DFT results

We ran HSE06 on NaO4Rb2Tc (I-4, #82) and found that its conduction-band effective mass is 1.52 m_0.
When CdHg5Te6 (P31m) is calculated with HSE06 (remark: doubtful: the gap is so narrow that the bands may be inverted), the conduction-band effective mass is 0.02 m_0.